DFT results

[PBEsol] Pb4Ge3Sn in P3m1: atomic volume = 33.0 Å³/atom
[HSE06] FeGa₂Al₆ intermetallic in #189 (remark: without LO-TO splitting): highest optical phonon frequency at Γ = 321 1/cm